Computed values

| crystal | symmetry | system | theory | remark | result |
|---|---|---|---|---|---|
| tetragonal BaCuSeF | P4/nmm | electron trapped by its own lattice distortion | r2SCAN | no self-trapped carrier was found | self-trapping energy 0.00 eV |
| chalcopyrite MgSiP2 | I-42d | self-trapped electron | r2SCAN | no self-trapped carrier was found | self-trapping energy 0.00 eV |
| BaTe2O6 | Cmcm | self-trapped hole | r2SCAN | - | self-trapping energy 0.72 eV; level position above the VBM 1.80 eV; distortion energy E_dist 1.08 eV; hopping activation energy Ea 0.34 eV |
| tetragonal Cd4TeSe2S | I-42m | electron trapped by its own lattice distortion | r2SCAN+rVV10 | no self-trapped carrier was found | self-trapping energy 0.00 eV |
| cubic yttrium indium fluoride (YInF6) | Fm-3m | electron trapped by its own lattice distortion | r2SCAN | - | self-trapping energy 0.92 eV; level position below the CBM 2.86 eV; distortion energy E_dist 1.94 eV |
| Ra2SrSe3 | P-3m1 | self-trapped electron | r2SCAN+rVV10 | no self-trapped carrier was found | self-trapping energy 0.00 eV |
| HgIn4P4S | R3m | self-trapped hole | r2SCAN+rVV10 | no self-trapped carrier was found | self-trapping energy 0.00 eV |
| hexagonal Ba3(BO3)P | P63/mmc | electron trapped by its own lattice distortion | r2SCAN | no self-trapped carrier was found | self-trapping energy 0.00 eV |
| orthorhombic scandium indium sulfide (ScInS3) | Cmc21 | electron trapped by its own lattice distortion | r2SCAN+rVV10 | no self-trapped carrier was found | self-trapping energy 0.00 eV |
| cubic PtIn6Ge2O9 | Fm-3m | hole self-trapping | r2SCAN | - | self-trapping energy 0.28 eV; level position above the VBM 0.67 eV; distortion energy E_dist 0.39 eV |
| distorted perovskite strontium hafnium sulfide | - | hole self-trapping | r2SCAN | no self-trapped carrier was found | self-trapping energy 0.00 eV |
| beta-YPS | - | electron trapped by its own lattice distortion | r2SCAN | no self-trapped carrier was found | self-trapping energy 0.00 eV |
| rhombohedral cesium praseodymium sulfide (CsPrS2) | R-3m | electron trapped by its own lattice distortion | r2SCAN+rVV10 | no self-trapped carrier was found | self-trapping energy 0.00 eV |
| monoclinic Nb2O2(Se2O5)(SeO3)2 | Pc | hole self-trapping | r2SCAN | - | self-trapping energy 0.61 eV; level position above the VBM 1.70 eV; distortion energy E_dist 1.09 eV |
| CaBi2O4 | C2/m | self-trapped hole | r2SCAN | - | self-trapping energy 0.43 eV; level position above the VBM 1.22 eV; distortion energy E_dist 0.79 eV; hopping activation energy Ea 0.06 eV |
| tetragonal strontium titanium trioxide (SrTiO3) | P4mm | electron trapped by its own lattice distortion | r2SCAN | By its imaginary polar vibration the perfect crystal would distort at 0 K, and these numbers are for the undistorted form; no self-trapped carrier was found | self-trapping energy 0.00 eV |
| Ba2LaNbO6 | C2/m | self-trapped electron | r2SCAN | - | self-trapping energy 0.20 eV; level position below the CBM 1.08 eV; distortion energy E_dist 0.88 eV |
| tetragonal mercury cadmium telluride (HgCd3Te4) | P-4m2 | hole self-trapping | r2SCAN+rVV10 | no self-trapped carrier was found | self-trapping energy 0.00 eV |
| orthorhombic lutetium molybdate | - | hole self-trapping | r2SCAN | - | self-trapping energy 0.65 eV; level position above the VBM 1.59 eV; distortion energy E_dist 0.94 eV; hopping activation energy Ea 0.24 eV |
| monoclinic Sr6SeS5 | C2/m | electron trapped by its own lattice distortion | r2SCAN+rVV10 | no self-trapped carrier was found | self-trapping energy 0.00 eV |
| β-SrCN2 | R-3m | self-trapped hole | r2SCAN | - | self-trapping energy 0.33 eV; level position above the VBM 1.14 eV; distortion energy E_dist 0.81 eV; hopping activation energy Ea 0.16 eV |
| HgZn2Se3 | Cc | self-trapped electron | r2SCAN+rVV10 | no self-trapped carrier was found | self-trapping energy 0.00 eV |
| C10H8N6Se2Zn | Cmce | self-trapped hole | r2SCAN+rVV10 | - | self-trapping energy 0.58 eV; level position above the VBM 1.52 eV; distortion energy E_dist 0.94 eV |
| 24R-carborundum | - | electron trapped by its own lattice distortion | r2SCAN | no self-trapped carrier was found | self-trapping energy 0.00 eV |
| hexagonal tungsten molybdenum selenide (W7MoSe16) | P-6m2 | electron trapped by its own lattice distortion | r2SCAN+rVV10 | no self-trapped carrier was found | self-trapping energy 0.00 eV |
| Sb2Se3 | C2/m | self-trapped hole | r2SCAN+rVV10 | no self-trapped carrier was found | self-trapping energy 0.00 eV |
| triclinic Pr2MoB2O9 | P-1 | electron trapped by its own lattice distortion | r2SCAN | - | self-trapping energy 1.02 eV; level position below the CBM 2.15 eV; distortion energy E_dist 1.13 eV; hopping activation energy Ea 0.36 eV |
| tetragonal BeZnGe2As4 | I-4 | hole self-trapping | r2SCAN | no self-trapped carrier was found | self-trapping energy 0.00 eV |
| YSc3O6 | Ia-3 | self-trapped hole | r2SCAN | - | self-trapping energy 0.48 eV; level position above the VBM 1.58 eV; distortion energy E_dist 1.10 eV |
| CaZnSi2O6 clinopyroxene | - | electron trapped by its own lattice distortion | r2SCAN | no self-trapped carrier was found | self-trapping energy 0.00 eV |
| rhombohedral ZnInPS | R3m | hole self-trapping | r2SCAN | no self-trapped carrier was found | self-trapping energy 0.00 eV |
| Ruddlesden-Popper rubidium tetrachlorocadmate | - | electron trapped by its own lattice distortion | r2SCAN+rVV10 | - | self-trapping energy 0.16 eV; level position below the CBM 1.22 eV; distortion energy E_dist 1.06 eV |